crystal; space group; method; shear modulus G [GPa]; Young's modulus E [GPa]; experiment
HfNbO4; No. 12; r2SCAN; 99; 257; -
NaTbO2; No. 141; r2SCAN; 62; 156; -
Bi2NiO6; No. 136; r2SCAN+U; 67; 175; -
NiFeV4O12; No. 2; r2SCAN; 39; 95; -
vanadium sesquioxide; No. 73; r2SCAN+U; 87; 230; V2O3 (α-Al2O3 type (trigonal), R-3c): shear modulus = 80.18 GPa (single crystal, 273 K, Hill average, ultrasonic pulse)
InMo3Te3; No. 176; r2SCAN+rVV10; 25; 63; -
ScCoSi3; Cmmm; r2SCAN; 79; 200; -
Pd8Au2Te; No. 12; r2SCAN; 33; 94; -
AgRhTe4; No. 10; r2SCAN+rVV10; 27; 66; -
benitoite-type BaSi4O9; -; r2SCAN; 82; 207; -
La3HgBr3; No. 221; r2SCAN+rVV10; 25; 63; -
Na2Fe(SO4)F3; P21/m; r2SCAN+U; 24; 59; -